First-principles data

Calculations on ordered PdAl₀.₅Ga₀.₅ in P4/mmm, No. 123 with HSE06 hybrid DFT yield a volume of 14 A^3/atom.

Calculations on scheelite LuNbO₄ with WC (remark: doubtful: it includes the strain energy of another functional's geometry) yield a formation energy of -3.2 eV per atom.

Calculations on MgPb₂Se₃ in P3̄m1, No. 164 with GGA-PBEsol (remark: without LO-TO splitting) yield a top zone-centre optical mode of 226 1/cm.

Calculations on Pt₂Pd₂CoNi₃ in C2/m, No. 12 with GGA-PBEsol yield an incompressibility of 231 GPa.